Simulation summary

Crystal  Symmetry  Method  Result
SrSc3B4O12  R32  r2SCAN meta-GGA  total magnetic moment per atom 0.05 μ_B/atom
Pd4Sr3P4  Pmmm  r2SCAN meta-GGA  wavelength at the reflectance minimum 550 nm; minimum reflectance of the dip 32 %
Cu3MgCa2As4  P-4m2  r2SCAN meta-GGA  interband contribution to ε2 at 3 eV 14; interband contribution to ε2 at 5 eV 8.0
Be2MgN2  P-3m1  r2SCAN meta-GGA  N 2p PDOS per atom integrated over occupied states 4.5; occupied N 2p band centre relative to the VBM -3.05 eV